According to rVV10, ordered PbS0.5Se0.5 [P4/nmm, No. 129] (+2.25% shear deformation between [100] and [001]) has a ΔE vs. the undeformed cell of 0.818 meV/atom and a shearing stress of 0.399 GPa.
At the rigid-ion Morse (force field) level, ordered Ge0.75Si0.25O2 [P2, No. 3] ((100) plane strained biaxially by -2.25%, remaining dimensions unchanged) shows a ΔE vs. the undeformed cell of 20.54 meV/atom and a mean in-plane stress σ∥ (positive = tensile) of -16.94 GPa.
According to DFT-PBEsol, ordered Mg0.5Zn0.5O [P3m1, No. 156] ([11-20] axis strained uniaxially by -1.5%) has a ΔE vs. the undeformed cell of 1.076 meV/atom and a σ (uniaxial, tension positive) of -1.848 GPa.
According to SevenNet-l3i5 (machine-learned potential), MoSn2 [P6222, No. 180] (-1.6% equibiaxial strain in (0001)) has a ΔE vs. the undeformed cell of 2.407 meV/atom and a mean in-plane stress σ∥ (positive = tensile) of -1.327 GPa.